DFT results

crystal & space group & system & functional & remark & result \\
\hline
Al$_4$Co$_2$Ni (11-20) & R3m & film thickness 4.1 Å & PBEsol+DMFT & - & largest lasting moment of a d shell in the paramagnet 0.999 μB; largest instantaneous moment of a d shell 1.586 μB; mass enhancement of the quasiparticles 2.863 \\
CoIn$_2$Zr$_6$ & P-62m & - & PBEsol+DMFT & - & largest lasting moment of a d shell in the paramagnet 0.095 μB; largest instantaneous moment of a d shell 1.455 μB \\
O$_3$SrTc (110) & C2/m & film thickness 10.4 Å & PBEsol+DMFT & - & largest lasting moment of a d shell in the paramagnet 0.071 μB; largest instantaneous moment of a d shell 1.692 μB \\
Ti2CrCo & Fm-3m & (110) surface, 4.2 Å film & PBEsol+DMFT & - & largest lasting moment of a d shell in the paramagnet 2.509 μB; largest instantaneous moment of a d shell 3.044 μB \\
Pt4Ni5 & C2/m & - & PBEsol+DMFT & - & largest lasting moment of a d shell in the paramagnet 0.384 μB; largest instantaneous moment of a d shell 1.063 μB; mass enhancement of the quasiparticles 1.764 \\
CoCr$_4$CuS$_8$ & F-43m & - & PBEsol+DMFT & - & largest lasting moment of a d shell in the paramagnet 3.013 μB; largest instantaneous moment of a d shell 3.268 μB \\
Cs$_3$H$_5$Mn & I4/mcm & neutral missing manganese atom (v$_{Mn}$), calculated in a cell of 36 atoms & PBEsol+DMFT & - & largest lasting moment of a d shell in the paramagnet 4.706 μB; largest instantaneous moment of a d shell 4.737 μB \\
HfSe$_6$VZr & R3 & - & PBEsol+DMFT & - & largest lasting moment of a d shell in the paramagnet 1.300 μB; largest instantaneous moment of a d shell 2.071 μB; mass enhancement of the quasiparticles 2.118 \\
CrTa$_{12}$ (10-11) & R-3m & film thickness 9.2 Å & PBEsol+DMFT & - & largest lasting moment of a d shell in the paramagnet 0.314 μB; largest instantaneous moment of a d shell 1.969 μB; mass enhancement of the quasiparticles 1.036 \\
C$_2$N$_5$Nb$_2$W$_5$ & P-6m2 & - & PBEsol+DMFT & - & largest lasting moment of a d shell in the paramagnet 0.013 μB; largest instantaneous moment of a d shell 1.586 μB \\
Fe6CoNi3 & P4mm & Ag substituting for Fe (site 1 of 6), 16.7% Ag & PBEsol+DMFT & - & largest lasting moment of a d shell in the paramagnet 2.443 μB; largest instantaneous moment of a d shell 2.713 μB \\
Fe$_8$Ga & Immm & - & PBEsol+DMFT & - & largest lasting moment of a d shell in the paramagnet 1.873 μB; largest instantaneous moment of a d shell 2.374 μB \\
Co$_8$HfMg$_3$ & P3m1 & - & PBEsol+DMFT & - & largest lasting moment of a d shell in the paramagnet 0.456 μB; largest instantaneous moment of a d shell 1.478 μB \\
Fe$_6$MgP$_4$ & P-6m2 & - & PBEsol+DMFT & - & largest lasting moment of a d shell in the paramagnet 0.405 μB; largest instantaneous moment of a d shell 1.725 μB \\
Ruddlesden-Popper Fe$_2$O$_6$Sr$_3$ (101) & I4/mmm & film thickness 3.7 Å & PBEsol+DMFT & not the ground state & largest lasting moment of a d shell in the paramagnet 4.693 μB; largest instantaneous moment of a d shell 4.722 μB \\
Si$_6$VW$_2$ & I4/mmm & - & PBEsol+DMFT & - & largest lasting moment of a d shell in the paramagnet 0.176 μB; largest instantaneous moment of a d shell 1.808 μB; mass enhancement of the quasiparticles 1.117 \\
CaCo2BP & I4mm & (100) surface, 3.6 Å film & PBEsol+DMFT & - & largest lasting moment of a d shell in the paramagnet 0.486 μB; largest instantaneous moment of a d shell 1.477 μB; mass enhancement of the quasiparticles 1.712 \\
NbO$_4$Ru (100) & P-42$_1$m & film thickness 4.8 Å & PBEsol+DMFT & - & largest lasting moment of a d shell in the paramagnet 0.420 μB; largest instantaneous moment of a d shell 1.408 μB; mass enhancement of the quasiparticles 1.944 \\
L12 InNi$_3$ & - & ruthenium substitutional on indium (Ru$_{In}$), Ru doping level: 25% & PBEsol+DMFT & - & largest lasting moment of a d shell in the paramagnet 0.488 μB; largest instantaneous moment of a d shell 1.603 μB \\
L12 PtNi3 & Pm-3m & Bi substituting for Pt, 1 in 8 & PBEsol+DMFT & - & largest lasting moment of a d shell in the paramagnet 0.310 μB; largest instantaneous moment of a d shell 1.052 μB \\
I$_5$K$_2$Mn & I4mm & - & PBEsol+DMFT & - & largest lasting moment of a d shell in the paramagnet 4.383 μB; largest instantaneous moment of a d shell 4.458 μB \\
TiFeIrGa & F-43m & - & PBEsol+DMFT & - & largest lasting moment of a d shell in the paramagnet 0.116 μB; largest instantaneous moment of a d shell 1.685 μB \\
manganese diboride & P6/mmm & - & PBEsol+DMFT & not the ground state & largest lasting moment of a d shell in the paramagnet 1.515 μB; largest instantaneous moment of a d shell 2.299 μB \\
CoGaPdTi & F-43m & iridium substitutional on cobalt (Ir$_{Co}$), 1 out of 8 & PBEsol+DMFT & - & largest lasting moment of a d shell in the paramagnet 0.860 μB; largest instantaneous moment of a d shell 1.582 μB \\
Co3Ni3Cu & P63/m & - & PBEsol+DMFT & - & largest lasting moment of a d shell in the paramagnet 0.999 μB; largest instantaneous moment of a d shell 1.653 μB \\
MnFe2Si & Fm-3m & Na substituting for Si, 1 in 8 & PBEsol+DMFT & - & largest lasting moment of a d shell in the paramagnet 2.654 μB; largest instantaneous moment of a d shell 3.008 μB \\
AuCoF$_6$ & P-1 & 2D sheet, 2-layer & PBEsol+DMFT & - & largest lasting moment of a d shell in the paramagnet 3.768 μB; largest instantaneous moment of a d shell 3.797 μB \\
Ga$_5$NiSc$_6$ (010) & Cmmm & film thickness 6.9 Å & PBEsol+DMFT & - & largest lasting moment of a d shell in the paramagnet 0.187 μB; largest instantaneous moment of a d shell 1.028 μB; mass enhancement of the quasiparticles 1.091 \\
FeGeHf & I4/mmm & - & PBEsol+DMFT & - & largest lasting moment of a d shell in the paramagnet 1.753 μB; largest instantaneous moment of a d shell 2.318 μB \\
L12 FeNi$_3$ & Pm-3m & - & PBEsol+DMFT & - & largest lasting moment of a d shell in the paramagnet 2.565 μB; largest instantaneous moment of a d shell 2.775 μB \\
Mn3ZnC & Pm-3m & P substituting for C, 14.3% P & PBEsol+DMFT & - & largest lasting moment of a d shell in the paramagnet 1.841 μB; largest instantaneous moment of a d shell 2.568 μB \\
Al$_4$Co$_3$Ir & Im-3m & - & PBEsol+DMFT & - & largest lasting moment of a d shell in the paramagnet 0.189 μB; largest instantaneous moment of a d shell 1.331 μB; mass enhancement of the quasiparticles 1.438 \\